methyl-terminated amorphous SiO2 with residual OH (2.8 Si-CH3 and 1.4 OH per nm²), a model of SiOCH, bis(dimethylamino)dimethylsilane adsorbed, in-plane cell area 1.45 nm², pressure of the gas 10 Pa by transition-state theory on HSE06-D3(BJ)//r2SCAN+rVV10 (remark: not checked against measurements; one patch of a glass that a learned potential made; the slab may have a lower form) → common logarithm of the fraction of sites occupied by the intact molecule at equilibrium at 250 °C, disregarding reactions -5.7
amorphous HfO2 surface with an OH density of 6.7 nm⁻², bis(ethylcyclopentadienyl)ruthenium adsorbed on a full inhibitor layer of 3-hexyne (bound by hexyne + H* → C6H11*; 2.5 per nm²), in-plane cell area 1.19 nm², pressure of the gas 10 Pa by transition-state theory on rev-vdW-DF2//r2SCAN+rVV10 (remark: not checked against measurements; one patch of a glass that a learned potential made; with estimated vibrations) → common logarithm of the fraction of sites occupied by the intact molecule at equilibrium at 250 °C, disregarding reactions -8.8
pristine (100) surface of TiN, W(CO)6 adsorbed on a full inhibitor layer of butanethiol (bound by BuSH → C4H9S* + ½ H2; 5.6 per nm²), in-plane cell area 1.78 nm², pressure of the gas 10 Pa by transition-state theory on rev-vdW-DF2//r2SCAN+rVV10 (remark: not checked against measurements; its electronic state is in doubt; the reference layer relaxed to a lower form; with estimated vibrations) → common logarithm of the fraction of sites occupied by the intact molecule at equilibrium at 250 °C, disregarding reactions -11.1
W (110), bare, trimethylaluminium adsorbed on a full inhibitor layer of aniline (bound by aniline → C6H6N* + ½ H2; 2.0 per nm²), in-plane cell area 1.48 nm², pressure of the gas 10 Pa by transition-state theory on optB88-vdW//r2SCAN+rVV10 (remark: not checked against measurements; with estimated vibrations) → common logarithm of the fraction of sites occupied by the intact molecule at equilibrium at 250 °C, disregarding reactions -3.9
bare Cu(111), trimethoxy(propyl)silane adsorbed, 1.48 nm² cell, gas at 10 Pa by transition-state theory on r2SCAN+rVV10 → common logarithm of the fraction of sites occupied by the intact molecule at equilibrium at 250 °C, disregarding reactions -2.9
Mo (110), bare, MoO2Cl2 adsorbed on a full inhibitor layer of trimethoxy(propyl)silane (bound by Si(nPr)(OMe)3 → SiC5H13O2* + CH2O* + ½ H2; 2.0 per nm²), in-plane cell area 1.54 nm², pressure of the gas 10 Pa by transition-state theory on r2SCAN+rVV10 (remark: not checked against measurements; it binds more strongly between the inhibitors; the adsorbed precursor is ionized, so this holds only at about one per cell; with estimated vibrations) → common logarithm of the fraction of sites occupied by the intact molecule at equilibrium at 400 °C, disregarding reactions -5.1
amorphous Al2O3 with 7.2 OH per nm², MoCl5 adsorbed on a full inhibitor layer of isopropanol (bound by iPrOH + OH* → C3H7O* + H2O; 3.6 per nm²), less one molecule per cell,, 1.11 nm² cell, gas at 10 Pa by transition-state theory on rev-vdW-DF2//r2SCAN+rVV10 (remark: not checked against measurements; one patch of a glass that a learned potential made; the slab has a lower form; with estimated vibrations) → common logarithm of the fraction of sites occupied by the intact molecule at equilibrium at 400 °C, disregarding reactions -10.1
bare Ru(0001), bis(ethylcyclopentadienyl)ruthenium adsorbed on a full inhibitor layer of diethyl sulfide (bound by Et2S → C2H5S* + C2H5*; 2.5 per nm²), less one molecule per cell,, 1.57 nm² cell, gas at 10 Pa by transition-state theory on r2SCAN+rVV10 (remark: not checked against measurements; the inhibitors move aside, over an unknown barrier; with estimated vibrations) → common logarithm of the fraction of sites occupied by the intact molecule at equilibrium at 250 °C, disregarding reactions -2.2
amorphous Si3N4 surface with 4.3 NH2 nm⁻² and 4.3 NH nm⁻², MoO2Cl2 adsorbed on a full inhibitor layer of benzotriazole (bound by benzotriazole + NH2* → C6H4N3* + NH3; 3.4 per nm²), less one molecule per cell,, in-plane cell area 1.16 nm², pressure of the gas 10 Pa by transition-state theory on rev-vdW-DF2//r2SCAN+rVV10 (remark: not checked against measurements; one patch of a glass that a learned potential made; the slab has a lower form; with estimated vibrations) → common logarithm of the fraction of sites occupied by the intact molecule at equilibrium at 400 °C, disregarding reactions -6.7
amorphous MoO3 slab with a surface OH density of 4.1 per nm², modeling the native oxide on molybdenum, MoO2Cl2 adsorbed on a full inhibitor layer of butanethiol (bound by BuSH + OH* → C4H9S* + H2O; 4.1 per nm²), less one molecule per cell,, in-plane cell area 1.46 nm², pressure of the gas 10 Pa by transition-state theory on r2SCAN+rVV10 (remark: not checked against measurements; one patch of a glass that a learned potential made; with estimated vibrations) → common logarithm of the fraction of sites occupied by the intact molecule at equilibrium at 400 °C, disregarding reactions -6.0
amorphous TiO2 with 4.1 OH per nm², H2O adsorbed on a full inhibitor layer of (dimethylamino)trimethylsilane (bound by SiMe3(NMe2) + H* → SiC3H9* + C2H7N; 3.4 per nm²), 1.46 nm² cell, gas at 10 Pa by transition-state theory on r2SCAN+rVV10 (remark: this method missed its lab check on layers' densities and losses; one patch of a glass that a learned potential made) → common logarithm of the fraction of sites occupied by the intact molecule at equilibrium at 250 °C, disregarding reactions -6.9
monoclinic ZrO2(-111), hydroxylated (4.5 bridging OH per nm²), dicarbonyl(methylcyclopentadienyl)(nitrosyl)molybdenum adsorbed, in-plane cell area 1.33 nm², pressure of the gas 10 Pa by transition-state theory on rev-vdW-DF2//r2SCAN+rVV10 (remark: not checked against measurements) → common logarithm of the fraction of sites occupied by the intact molecule at equilibrium at 250 °C, disregarding reactions -7.9
native oxide of tungsten, modeled as amorphous WO3 with 4.1 OH per nm², tetrakis(dimethylamido)hafnium adsorbed on a full inhibitor layer of (dimethylamino)trimethylsilane (bound by SiMe3(NMe2) + H* → SiC3H9* + C2H7N; 2.7 per nm²), less one molecule per cell,, in-plane cell area 1.46 nm², pressure of the gas 10 Pa by transition-state theory on HSE06-D3(BJ)//r2SCAN+rVV10 (remark: not checked against measurements; one patch of a glass that a learned potential made; with estimated vibrations) → common logarithm of the fraction of sites occupied by the intact molecule at equilibrium at 250 °C, disregarding reactions -7.7
bare C54-TiSi2(001), tricarbonyl(trimethylenemethane)ruthenium adsorbed on a full inhibitor layer of butanal (bound by butanal → C4H7O* + H*; 3.8 per nm²), less one molecule per cell,, 1.57 nm² cell, gas at 10 Pa by transition-state theory on r2SCAN+rVV10 (remark: not checked against measurements; the inhibitors move aside, over an unknown barrier; the slab has a lower form; with estimated vibrations) → common logarithm of the fraction of sites occupied by the intact molecule at equilibrium at 250 °C, disregarding reactions -6.9
amorphous Ta2O5 surface with an OH density of 4.7 nm⁻², tetrakis(dimethylamido)hafnium adsorbed, in-plane cell area 1.27 nm², pressure of the gas 10 Pa by transition-state theory on optB88-vdW//r2SCAN+rVV10 (remark: not checked against measurements; one patch of a glass that a learned potential made; the slab has a lower form) → common logarithm of the fraction of sites occupied by the intact molecule at equilibrium at 250 °C, disregarding reactions -0.1